Computed values

| compound | space group | system | theory | result | lab value |
|---|---|---|---|---|---|
| monoclinic Fe3Pd8(1 1 3) slab | C2/m, no. 12 | - | r²SCAN | surface formation energy 1.60 J/m² | - |
| monoclinic TiV2C3 | C2/m, no. 12 | - | r²SCAN | E_f -0.69 eV/atom | - |
| orthorhombic RbIO2F2 (rubidium difluoroiodate) | Pca2_1, no. 29 | (1 0 2) surface plane | r²SCAN+rVV10 | surface formation energy 0.36 J/m² | - |
| rhombohedral Cd4ZnTe5 | R3m, no. 160 | element: Te | r²SCAN+rVV10, harmonic | one-dimensional root-mean-square displacement of tellurium at 298 K from r2SCAN 0.133 Å | - |
| Ir2Cu | P-3m1 | - | r²SCAN | crystal density 18.38 g/cm3; formation energy ΔE_cp relative to the most competing phases 63 meV/atom; cohesive energy 5.98 eV/atom; DOS at the Fermi level 0.69 per eV per atom | - |
| Cd3BeTe4 | I-42m | - | HSEsol, of the electrons alone, at long wavelengths | optical birefringence 0.024; real part of the refractive index 2.684 | - |
| monoclinic FeSbSe | P2_1/c, no. 14 | - | r²SCAN+rVV10 | calculated bandgap energy 0.73 eV | - |
| DyTiO3Cl | C2/m | - | r²SCAN+rVV10 | crystal density 5.54 g/cm3; formation energy ΔE_cp relative to the most competing phases -16 meV/atom | - |
| cubic perovskite barium zirconium oxide | - | - | r²SCAN | crystal density 6.18 g/cm3; formation energy ΔE_cp relative to the most competing phases -52 meV/atom; cohesive energy 6.85 eV/atom | density 6.24 g/cm³ (cubic perovskite) |
| tetragonal MgZrBi | P4/nmm, no. 129 | - | r²SCAN+rVV10 | crystal density 7.44 g/cm3; formation energy ΔE_cp relative to the most competing phases -87 meV/atom; cohesive energy 3.90 eV/atom; DOS at the Fermi level 0.23 per eV per atom | - |
| rhombohedral Bi2Sb2Se3 | R-3m, no. 166 | - | r²SCAN with spin-orbit coupling | E_inv (r2SCAN, negative for inverted bands) -1.22 eV | - |
| tetragonal Ba4SnSb | I4mm, no. 107 | - | r²SCAN | redness minus yellowness (a* − b*) 7.1 | - |
| Mg2Ni2Ge | C2/c | start: r²SCAN | G0W0@r²SCAN | inelastic lifetime τ of 2 eV electrons in the G0W0 approximation 6.6 fs; mean free path for inelastic scattering of 2 eV electrons at the G0W0 level 4.5 nm; G0W0 hole lifetime at 2 eV 4.7 fs; hole λ_inel (2 eV, G₀W₀) 0.4 nm; mean free path for inelastic scattering of 5 eV electrons at the G0W0 level 1.6 nm | - |
| tetragonal Y2Ni4AlSi3(1 0 4) slab | P-4m2, no. 115 | non-spin-polarized | PBEsol | surface formation energy 1.96 J/m² | - |
| tetragonal SnS2 (stannic sulfide) | P4_2/nmc, no. 137 | - | r²SCAN+rVV10 | bulk modulus 30 GPa | SnS2 (berndtite, P-3m1): bulk modulus 29 GPa (single crystal, linear P-V fit to 5 GPa, static compression) |
| triclinic NaPdF3 | P-1, no. 2 | - | HSE06 | calculated E_g^dir 2.72 eV | - |
| ZnBe2Se3 | Cc | - | derived from AMSET without the carriers' screening of phonons (r²SCAN's bands fitted to HSE06's, with spin-orbit coupling), and from the phonons' Boltzmann equation (r²SCAN) | ZT_max (p-type, T = 900 K, κ_ph scaled from 300 K) 0.201 | - |
| CuAs2O6 | C2/m | - | r²SCAN | maximum atomic magnetic moment μ_max 0.73 Bohr magnetons; μ_0M_s 0.00 T; ferromagnetic stabilization energy relative to the lowest competing magnetic order -13 meV per magnetic atom | - |
| rhombohedral Pt2Te3 | R-3m, no. 166 | - | r²SCAN | transport spin polarization (negative if minority spins dominate) 0.00 %; minimum plasma energy ħω_p over all directions 2.45 eV; intraband plasma frequency maximised over crystal directions 4.17 eV; ρλ figure of merit 26.2 10⁻¹⁶ Ω m²; resistivity × electron MFP, best axis 20.5 10⁻¹⁶ Ω m²; (ρλ)_max (worst axis) 58.5 10⁻¹⁶ Ω m² | - |
| monoclinic CaTiF5 | C2/c, no. 15 | - | r²SCAN+U, with HSE06's ε∞ | static k value 6.6 | - |
| tetragonal Ag2HgSnTe4 | I-42m, no. 121 | - | r²SCAN+rVV10 | bulk modulus 44 GPa | - |
| CsSn2Bi2 | I4/mmm | start: r²SCAN | G0W0@r²SCAN | inelastic lifetime τ of 2 eV electrons in the G0W0 approximation 8.9 fs; mean free path for inelastic scattering of 2 eV electrons at the G0W0 level 4.9 nm; G0W0 hole lifetime at 2 eV 6.5 fs; hole λ_inel (2 eV, G₀W₀) 3.2 nm; mean free path for inelastic scattering of 5 eV electrons at the G0W0 level 1.3 nm | - |
| monoclinic NaNi3O6 | C2/m, no. 12 | - | r²SCAN | E_f -1.18 eV/atom | - |
| trigonal BiTeI (bismuth tellurium iodide) | P3m1, no. 156 | - | r²SCAN+D4 | crystal density 6.57 g/cm3; formation energy ΔE_cp relative to the most competing phases -31 meV/atom | density 6.91 g/cm³ |